DFT results

| Formula | Space group | Theory | Result |
|---|---|---|---|
| Pd3Au7 | P-6, #174 | r²SCAN | mass per unit volume 16.84 g/cm³; signed distance to the hull of all other phases (positive above) 27 meV atom⁻¹; E_coh 3.70 eV per atom; total DOS at the Fermi energy 0.26 per eV per atom |
| Al3BN4 | Cm, #8 | r²SCAN | mass per unit volume 3.30 g/cm³; signed distance to the hull of all other phases (positive above) 259 meV atom⁻¹; E_coh 5.82 eV per atom |
| PtVO4 | I41md, #109 | r²SCAN+rVV10 | mass per unit volume 8.35 g/cm³; signed distance to the hull of all other phases (positive above) 7 meV atom⁻¹; E_coh 5.42 eV per atom |
| SrAl2Te2S2 | R-3m | r²SCAN | mass per unit volume 3.58 g/cm³; E_coh 4.04 eV per atom |
| Li2VF6 | R-3 | r²SCAN+rVV10 | mass per unit volume 3.02 g/cm³; signed distance to the hull of all other phases (positive above) 84 meV atom⁻¹; E_coh 4.65 eV per atom |
| CeCu4Cd | F-43m, #216 | r²SCAN | mass per unit volume 8.82 g/cm³; signed distance to the hull of all other phases (positive above) -1 meV atom⁻¹; E_coh 3.61 eV per atom; total DOS at the Fermi energy 0.64 per eV per atom |
| Be2GeSiAs4 | P2221, #17 | r²SCAN+rVV10 | mass per unit volume 4.53 g/cm³; signed distance to the hull of all other phases (positive above) 1 meV atom⁻¹; E_coh 3.88 eV per atom |
| Fe7Rh2Ga | P4/mmm | r²SCAN | mass per unit volume 8.91 g/cm³; signed distance to the hull of all other phases (positive above) -4 meV atom⁻¹; E_coh 4.86 eV per atom; total DOS at the Fermi energy 0.45 per eV per atom |
| Zr2TcFe | Fm-3m, #225 | r²SCAN | mass per unit volume 8.28 g/cm³; E_coh 5.78 eV per atom; total DOS at the Fermi energy 0.567 per eV per atom |
| Cu3Sc2AlO6 | C2/m | r²SCAN | mass per unit volume 4.76 g/cm³; signed distance to the hull of all other phases (positive above) 40 meV atom⁻¹; E_coh 5.82 eV per atom |
| Bi3Mg2Br4 | P3, #143 | r²SCAN+rVV10 | mass per unit volume 5.80 g/cm³; E_coh 3.01 eV per atom |
| LaNdO3 | Pna21 | PBE0 | mass per unit volume 6.62 g/cm³; signed distance to the hull of all other phases (positive above) 64 meV atom⁻¹ |